Calculated properties

Within GW (G0W0@r2SCAN), Ca4PAsBr2 (P2/m) is found to have a theoretical widest gap near the Fermi level of 2.685 eV and a theoretical gap between filled and empty levels of 2.685 eV.